## SrCu3Ti4O12 in Im-3
r²SCAN+U results
avg. spin mag. moment per Cu (own + induced): 1 Bohr magnetons

## Ag4HfF10 in I4/m
r2SCAN results
avg. spin mag. moment per Ag (own + induced): 0.50 Bohr magnetons

## Hf2Mn3Al in P63/mmc
r2SCAN results
avg. spin mag. moment per Mn (own + induced): 1.93 Bohr magnetons

## LiVP2O7 in P21
r²SCAN+U results
avg. spin mag. moment per V (own + induced): 2 Bohr magnetons

## Na6MnS4 in P63mc
r2SCAN results
avg. spin mag. moment per Mn (own + induced): 5 Bohr magnetons

## Sr2NiNbO6 in I4/m
r2SCAN results
avg. spin mag. moment per Ni (own + induced): 1 Bohr magnetons

## MgFeScO4 in Imma
r²SCAN+U results
avg. spin mag. moment per Fe (own + induced): 5 Bohr magnetons

## NiPdGaF6 in C2/c
r²SCAN+U results
avg. spin mag. moment per Ni (own + induced): 2 Bohr magnetons
avg. spin mag. moment per Pd (own + induced): 1 Bohr magnetons

## CsCrUO6 in P21/c
r²SCAN+U results
avg. spin mag. moment per Cr (own + induced): 1 Bohr magnetons

## Sr2FeAuO6 in C2/m
r2SCAN results
avg. spin mag. moment per Fe (own + induced): 4.71 Bohr magnetons

## MoCr2MnAl2 in P4mm
r2SCAN results
avg. spin mag. moment per Mn (own + induced): 1.68 Bohr magnetons

## EuZn2Si2 in I4/mmm
r²SCAN+U results
avg. spin mag. moment per Eu (own + induced): 7 Bohr magnetons

## MnC4N6 in P42/mnm
r2SCAN results
avg. spin mag. moment per Mn (own + induced): 5 Bohr magnetons

## CsTl2MnBr5 in I4/mcm
r²SCAN+U+rVV10 results
avg. spin mag. moment per Mn (own + induced): 5 Bohr magnetons

## KCu2H3S2O10 in C2/m
r²SCAN+U results
avg. spin mag. moment per Cu (own + induced): 1 Bohr magnetons

## Li4Mn3Cr(PO4)4 in Pm
r²SCAN+U results
avg. spin mag. moment per Cr (own + induced): 4 Bohr magnetons

## EuTiO3 in I4/mcm
r²SCAN+U results
avg. spin mag. moment per Eu (own + induced): 6.99 Bohr magnetons

## elpasolite Rb2NaCrF6
r²SCAN+U results
avg. spin mag. moment per Cr (own + induced): 3 Bohr magnetons

## Ba2Cu2FeO6 in C2/m
r2SCAN results
avg. spin mag. moment per Fe (own + induced): 1.99 Bohr magnetons

## Ni2PdF6 in P42/mnm
r²SCAN+U results
avg. spin mag. moment per Ni (own + induced): 2 Bohr magnetons
avg. spin mag. moment per Pd (own + induced): 2 Bohr magnetons

## VCr3Mn4 in Pmmm
r2SCAN results
remark: may be wrong, to judge by measurements
avg. spin mag. moment per V (own + induced): 2.43 Bohr magnetons

## Zn4MnOS4 in Cm
r2SCAN results
avg. spin mag. moment per Mn (own + induced): 5 Bohr magnetons

## MnAl2I6Br2 in C2/m
r²SCAN+U+rVV10 results
avg. spin mag. moment per Mn (own + induced): 5 Bohr magnetons

## VIrGa in P-62m
r2SCAN results
remark: With all its spins parallel, the crystal lies 22 meV per spin above this order in r2SCAN, which is far less than in the model. So its spins don't follow the model, and none of these values can be relied on
avg. spin mag. moment per V (own + induced): 0.64 Bohr magnetons

## Tl2Cr2SnSe6 in C2/m
r²SCAN+rVV10 results
avg. spin mag. moment per Cr (own + induced): 3 Bohr magnetons

## A-site-ordered perovskite HoCu3Mn4O12
r2SCAN results
avg. spin mag. moment per Mn (own + induced): 2.49 Bohr magnetons

## Eu(NH3)2(BH4)2 in Pbcn
r²SCAN+U results
avg. spin mag. moment per Eu (own + induced): 7 Bohr magnetons

## MgZrTi in Cmcm
r2SCAN results
remark: With all its spins parallel, the crystal lies 5.9 meV per spin above this order in r2SCAN, which is far less than in the model. So its spins don't follow the model, and none of these values can be relied on
avg. spin mag. moment per Ti (own + induced): 0.47 Bohr magnetons

## Mg3MnSe4 in P-43m
r²SCAN+rVV10 results
avg. spin mag. moment per Mn (own + induced): 5 Bohr magnetons

## Mn2TeS6 in C2/m
r²SCAN+rVV10 results
avg. spin mag. moment per Mn (own + induced): 3 Bohr magnetons

## Hf2Cr3Fe in C2/m
r2SCAN results
avg. spin mag. moment per Fe (own + induced): 1.41 Bohr magnetons

## CaCoOS in P63mc
r2SCAN results
avg. spin mag. moment per Co (own + induced): 3 Bohr magnetons